crystal  symmetry  theory  me* [mₑ]
Se4SnTeZn4  R3m, no. 160  DFT-PBE  0.14